First-principles data

Task: estimate the PBE0 result for ordered BiSb3Se0.5S0.5Te5 [Pm, no. 6] (remark: doubtful: it includes the strain energy of another functional's geometry).
Answer: mixing enthalpy with respect to Cm BiSb3SeTe5 and Cm BiSb3STe5 1.421 meV atom⁻¹